Mn2CuSn2 in Pmma
functional: r2SCAN meta-GGA
Mn 3d PDOS at EF (states/eV/Mn atom): 0.56
Cu 3d PDOS at EF (states/eV/Cu atom): 0.080
Sn 5s PDOS at EF (states/eV/Sn atom): 0.036
Sn 5p PDOS at EF (states/eV/Sn atom): 0.28

YZn17Al in R3m
functional: r2SCAN meta-GGA
Y 4d PDOS at EF (states/eV/Y atom): 0.55
Zn 3d PDOS at EF (states/eV/Zn atom): 0.006
Al 3p PDOS at EF (states/eV/Al atom): 0.38

ZrSi64 in P-43m
functional: r2SCAN meta-GGA
Zr 4d PDOS at EF (states/eV/Zr atom): 1.32
Si 3p PDOS at EF (states/eV/Si atom): 0.062

Sc5Co4In in P4/mmm
functional: r2SCAN meta-GGA
Sc 3d PDOS at EF (states/eV/Sc atom): 0.30
Co 3d PDOS at EF (states/eV/Co atom): 0.14
In 5s PDOS at EF (states/eV/In atom): 0.016
In 5p PDOS at EF (states/eV/In atom): 0.24

Y6Zn5Ge in Cmmm
functional: r2SCAN meta-GGA
Y 4d PDOS at EF (states/eV/Y atom): 1.29
Zn 3d PDOS at EF (states/eV/Zn atom): 0.021
Ge 4s PDOS at EF (states/eV/Ge atom): 0.020
Ge 4p PDOS at EF (states/eV/Ge atom): 0.17

La5MgS8 in I-4
functional: r2SCAN meta-GGA
La 5d PDOS at EF (states/eV/La atom): 0.72
La 4f PDOS at EF (states/eV/La atom): 0.20
S 3p PDOS at EF (states/eV/S atom): 0.053

Hf4PdC3 in R-3m
functional: r2SCAN meta-GGA
Hf 5d PDOS at EF (states/eV/Hf atom): 0.43
Pd 4d PDOS at EF (states/eV/Pd atom): 0.26
C 2p PDOS at EF (states/eV/C atom): 0.081

InSb-IV in Cmcm
functional: r²SCAN+rVV10
In 5s PDOS at EF (states/eV/In atom): 0.13
In 5p PDOS at EF (states/eV/In atom): 0.17
Sb 5s PDOS at EF (states/eV/Sb atom): 0.029
Sb 5p PDOS at EF (states/eV/Sb atom): 0.30

Mg2CuSi2 in C2/m
functional: r2SCAN meta-GGA
Cu 3d PDOS at EF (states/eV/Cu atom): 0.095
Si 3p PDOS at EF (states/eV/Si atom): 0.38

SrAuGe in P6_3/mmc
functional: r2SCAN meta-GGA
Sr 4d PDOS at EF (states/eV/Sr atom): 0.33
Au 5d PDOS at EF (states/eV/Au atom): 0.15
Ge 4s PDOS at EF (states/eV/Ge atom): 0.027
Ge 4p PDOS at EF (states/eV/Ge atom): 0.88

Hf3Zn7Al2 in R-3m
functional: r2SCAN meta-GGA
Hf 5d PDOS at EF (states/eV/Hf atom): 0.97
Zn 3d PDOS at EF (states/eV/Zn atom): 0.014
Al 3p PDOS at EF (states/eV/Al atom): 0.24

Ca2Ni4Ge3P in P-4m2
functional: r2SCAN meta-GGA
Ca 3d PDOS at EF (states/eV/Ca atom): 0.32
Ni 3d PDOS at EF (states/eV/Ni atom): 0.58
Ge 4s PDOS at EF (states/eV/Ge atom): 0.052
Ge 4p PDOS at EF (states/eV/Ge atom): 0.44
P 3p PDOS at EF (states/eV/P atom): 0.24

Ca2RuPdN in P4/mmm
functional: r2SCAN meta-GGA
Ca 3d PDOS at EF (states/eV/Ca atom): 0.23
Ru 4d PDOS at EF (states/eV/Ru atom): 0.75
Pd 4d PDOS at EF (states/eV/Pd atom): 0.19
N 2p PDOS at EF (states/eV/N atom): 0.20

MgRh4Sn6 in I-42m
functional: r2SCAN meta-GGA
Rh 4d PDOS at EF (states/eV/Rh atom): 0.29
Sn 5s PDOS at EF (states/eV/Sn atom): 0.028
Sn 5p PDOS at EF (states/eV/Sn atom): 0.18

Nb2RhIr3 in Cmmm
functional: r2SCAN meta-GGA
Nb 4d PDOS at EF (states/eV/Nb atom): 0.66
Rh 4d PDOS at EF (states/eV/Rh atom): 0.36
Ir 5d PDOS at EF (states/eV/Ir atom): 0.37

YRhIrGe2 in P4/nmm
functional: r2SCAN meta-GGA
Y 4d PDOS at EF (states/eV/Y atom): 0.76
Rh 4d PDOS at EF (states/eV/Rh atom): 0.50
Ir 5d PDOS at EF (states/eV/Ir atom): 0.36
Ge 4s PDOS at EF (states/eV/Ge atom): 0.044
Ge 4p PDOS at EF (states/eV/Ge atom): 0.35

AgAu7In2Sb2 in C2/m
functional: r2SCAN meta-GGA
Ag 4d PDOS at EF (states/eV/Ag atom): 0.043
Au 5d PDOS at EF (states/eV/Au atom): 0.094
In 5s PDOS at EF (states/eV/In atom): 0.099
In 5p PDOS at EF (states/eV/In atom): 0.45
Sb 5s PDOS at EF (states/eV/Sb atom): 0.036
Sb 5p PDOS at EF (states/eV/Sb atom): 0.53

La2TaPt4Ge3 in P-4m2
functional: r2SCAN meta-GGA
La 5d PDOS at EF (states/eV/La atom): 0.82
La 4f PDOS at EF (states/eV/La atom): 0.13
Ta 5d PDOS at EF (states/eV/Ta atom): 1.03
Pt 5d PDOS at EF (states/eV/Pt atom): 0.39
Ge 4s PDOS at EF (states/eV/Ge atom): 0.059
Ge 4p PDOS at EF (states/eV/Ge atom): 0.48

Ba2Au5Ga3 in Ibam
functional: r2SCAN meta-GGA
Ba 5d PDOS at EF (states/eV/Ba atom): 0.62
Au 5d PDOS at EF (states/eV/Au atom): 0.095
Ga 4s PDOS at EF (states/eV/Ga atom): 0.071
Ga 4p PDOS at EF (states/eV/Ga atom): 0.77

WMo3Fe8 in R3m
functional: r2SCAN meta-GGA
W 5d PDOS at EF (states/eV/W atom): 1.09
Mo 4d PDOS at EF (states/eV/Mo atom): 1.35
Fe 3d PDOS at EF (states/eV/Fe atom): 0.73

La5InSn3 in P6_3/mcm
functional: r2SCAN meta-GGA
La 5d PDOS at EF (states/eV/La atom): 0.93
La 4f PDOS at EF (states/eV/La atom): 0.098
In 5s PDOS at EF (states/eV/In atom): 0.021
In 5p PDOS at EF (states/eV/In atom): 0.65
Sn 5s PDOS at EF (states/eV/Sn atom): 0.015
Sn 5p PDOS at EF (states/eV/Sn atom): 0.31

ScHfIn2 in P4/mmm
functional: r2SCAN meta-GGA
Sc 3d PDOS at EF (states/eV/Sc atom): 0.73
Hf 5d PDOS at EF (states/eV/Hf atom): 0.86
In 5s PDOS at EF (states/eV/In atom): 0.021
In 5p PDOS at EF (states/eV/In atom): 0.17

Zr4SbAsP2 in P-6m2
functional: r2SCAN meta-GGA
Zr 4d PDOS at EF (states/eV/Zr atom): 0.44
Sb 5s PDOS at EF (states/eV/Sb atom): 0.007
Sb 5p PDOS at EF (states/eV/Sb atom): 0.048
As 4s PDOS at EF (states/eV/As atom): 0.004
As 4p PDOS at EF (states/eV/As atom): 0.034
P 3p PDOS at EF (states/eV/P atom): 0.026

Co4Al3Ge in Pmmm
functional: r2SCAN meta-GGA
Co 3d PDOS at EF (states/eV/Co atom): 0.32
Al 3p PDOS at EF (states/eV/Al atom): 0.12
Ge 4s PDOS at EF (states/eV/Ge atom): 0.028
Ge 4p PDOS at EF (states/eV/Ge atom): 0.14